r²SCAN gives AgSnTeO6 (space group C2/c) (at 300 K) a frequency below which heat is carried in 100 nm grains (50%) of 71 cm-1 and a frequency below which heat is carried in 100 nm grains (90%) of 198 cm-1.
r²SCAN+U predicts that Co2 O3 Te1 (space group C2/c) (remark: without LO-TO splitting) has a top optical phonon of 634 cm⁻¹.